[HSE06] adatom of Al on free-standing puckered monolayer SnSe (remark: not checked against measurements): neutral-state formation energy with face-centred cubic aluminum as the reference phase = 1.82 eV
[r²SCAN+rVV10] In-substitutional Nb in freestanding ML InSe (remark: not checked against measurements): formation energy of the neutral defect with bcc Nb and solid In as references = 1.69 eV
[HSE06] O on Se's site beside O on Se's site across the layer in free-standing monolayer 2H-MoSe2 (remark: a lower bound, as the guest's own compounds aren't counted; not checked against measurements): neutral dopant formation energy in Mo-rich conditions with O2(g) as the O reference = -4.84 eV, neutral dopant formation energy in Se-rich conditions with O2(g) as the O reference = -2.53 eV
[HSE06] an adatom of vanadium on free-standing monolayer 2H-MoS2 (remark: a hybrid suits the metal reservoir poorly; not checked against measurements): uncharged-defect formation energy (μ_V from bulk bcc V) = 1.97 eV
[r²SCAN+rVV10] Nb_W+P_S complex, two substituents on neighbouring sites, in isolated free-standing monolayer 2H-WS2 (remark: a lower bound, as the guest's own compounds aren't counted; not checked against measurements): formation energy when neutral (W-rich, with Nb from bcc Nb and P from black P) = 0.25 eV, formation energy when neutral (S-rich, with Nb from bcc Nb and P from black P) = -1.03 eV
[r²SCAN+rVV10] Co on Zr's site in free-standing monolayer 1T-ZrSe2 (remark: depends on the cell's size; a carrier spreads over the cell; a lower bound, as the guest's own compounds aren't counted; not checked against measurements): neutral defect formation energy under Zr-rich conditions, with μ_Co referenced to hcp Co = 5.15 eV, neutral defect formation energy under Se-rich conditions, with μ_Co referenced to hcp Co = 0.66 eV